Within HSE06+SOC, conduction electrons in Sr3Ta2O8 in C2/c is found to have a Seebeck coefficient at room temperature and a carrier concentration of 1e+18 cm⁻³ of -668 uV/K, a Seebeck coefficient at room temperature and a carrier concentration of 1e+19 cm⁻³ of -470 uV/K, a Seebeck coefficient at room temperature and a carrier concentration of 1e+20 cm⁻³ of -276 uV/K and a Seebeck coefficient at room temperature and a carrier concentration of 1e+21 cm⁻³ of -105 uV/K.
Within HSE06+SOC, conduction electrons in chalcopyrite ZnSiAs2 is found to have a Seebeck coefficient at room temperature and a carrier concentration of 1e+18 cm⁻³ of -468 uV/K, a Seebeck coefficient at room temperature and a carrier concentration of 1e+19 cm⁻³ of -280 uV/K, a Seebeck coefficient at room temperature and a carrier concentration of 1e+20 cm⁻³ of -122 uV/K and a Seebeck coefficient at room temperature and a carrier concentration of 1e+21 cm⁻³ of -47 uV/K.